Compound & Space group & Theory & Remark & Energy of mixing from CdZn2SeTe2 and HgZn2SeTe2 in the P2 structure [meV/atom] \\
\hline
monoclinic CdHgZn₄Se₂Te₄ & P2 & WC & doubtful: it includes the strain energy of another functional's geometry & 0.133 \\